DFT results

La3Rh9SiB5 (space group P-62m) (spin-orbit: if heavy) was studied in r2SCAN meta-GGA, where its logarithmic average phonon frequency ω_log in r2SCAN, including any spin-orbit correction equals 12.7 meV, its intrinsic London penetration depth from r²SCAN, with any correction for spin-orbit coupling equals 54 nm, its intrinsic coherence length ξ_0 (r²SCAN, SOC-corrected where applicable) equals 130 nm, its spread of the SC gap Δ(k) over the FS (r2SCAN, incl. any SOC correction) equals 88 % and its electron–phonon coupling constant times mean square phonon energy (r2SCAN, including any spin–orbit correction) equals 377 meV².
Ni2GaAl2 (space group #156) (pair: Al Ga) was studied in PET-OMATPES, in a cluster expansion on structures that the potential relaxed and DFT didn't, where its E_ord (MLIP-CE) equals 7 meV per atom.
WBSe3 (space group #164) (temperature: 300) was studied in Boltzmann equation in PET-MAD, on a structure that the potential relaxed and DFT didn't, where its MLIP-BTE ⟨κ_lat⟩ at 300 K equals 44.02 W m⁻¹ K⁻¹, its orientation-averaged phonon thermal conductivity at 300 K excluding phonon-isotope scattering (BTE with MLIP force constants) equals 60.33 W m⁻¹ K⁻¹, its average phonon linewidth-to-frequency ratio at 300 K from the Boltzmann transport equation with a machine-learned interatomic potential equals 0.27 %, its κ_C/(κ_P + κ_C) at 300 K (phonon BTE, ML potential) equals 0.27 %, its 4ph share of the total scattering rate of heat-carrying phonons at 300 K (phonon BTE with an ML potential) equals 3.7 % and its Λ at κ_cum/κ_L = 0.5 (MLP-based phonon BTE, 300 K) equals 128.4 nm.
Within r2SCAN+rVV10, MgI (space group #194) is found to have a bulk modulus B_0 of 15 GPa.
Within r2SCAN meta-GGA, a (-231) slab of Ca6Ta7N14 (space group #2) is found to have a work function φ of 2.0 eV.
Within r2SCAN meta-GGA, BaZn3S4 (space group I-42m) is found to have a density of 4.29 g/cm3, an energy relative to competing phases of 168 meV per atom and an atomization energy per atom of 3.46 eV per atom.
Within r2SCAN+rVV10, ordered PtSe1.5S0.5 (space group #164) is found to have a bulk modulus B_0 of 46 GPa.
LuBi3O6 (space group #146) was studied in HSEsol, where its ΔE_f equals -1.7 eV per atom.
Within r2SCAN meta-GGA, Co4Be3Al (space group #229) is found to have a bulk modulus B_0 of 206 GPa.
A (0001) slab of Pt2Al3O6H (space group #164) was studied in r2SCAN+D4, where its work function φ equals 2.6 eV.
Within perturbation theory (r2SCAN), orthorhombic RuTe2 (temperature: 300, bands: hse06, carriers: electrons, doping: 19) is found to have a high-frequency dielectric constant ε_∞ used in the AMSET calculation of 17.7.
Ag2ZnGeTe4 (space group I-42m) was studied in HSE06 hybrid DFT, where its calculated direct gap E_g^dir equals 0.34 eV.